First-principles data

A sheet of La2MnSe2Te2 was studied in HSE06 hybrid DFT, where its E_vac − E_VBM equals 6.6 eV.
Within DFT (PBEsol), a sheet of GaSe is found to have an E_vac − E_VBM of 5.8 eV.
Within r2SCAN+rVV10, a sheet of ordered W0.5Mo0.5S2 (+3.2% uniaxial strain along a shortest lattice vector) is found to have an E_vac − E_VBM of 6.0 eV.
Within r2SCAN meta-GGA, a sheet of GeS (+1.5% biaxial strain in its plane) is found to have an E_vac − E_VBM of 5.4 eV.